Simulation summary

α-cristobalite SiO2(101) with 4.9 single silanols per nm², band of the O-H stretch of hydrogen-bonded OH bonded to Si (one mode per cell) at the reacting site before the step O-HfCl3* + H2S → O-HfCl2(SH)* + HCl (earlier: HfCl4 binds at O-H and loses Cl as HCl), 1.6 nm² cell / PBEsol / mean length of the stretching bonds 0.985 Å